* Pnma LaYO3(001) on P42/nmc HfO2(100): r2SCAN+rVV10 work of separation (WoS) 2.59 J/m2, shortest interfacial contact distance 2.02 Å, interfacial dipole -1.57 eV
* bcc Ta (110)/MoSi2-type OsAl2 (001) interface: r2SCAN+rVV10 (remark: this method failed a lab check: work of separation) work of separation (WoS) 3.74 J/m2
* C2/c Ta2O5(111) on P21/c LaVO4(001): r2SCAN+rVV10 work of separation (WoS) 1.13 J/m2, shortest interfacial contact distance 2.03 Å, interfacial dipole 0.883 eV
* 1T-PtTe2 (0001)/fcc Al (111) interface: r2SCAN+rVV10 work of separation (WoS) 0.797 J/m2, shortest interfacial contact distance 2.75 Å, contact potential difference (CPD) 0.383 eV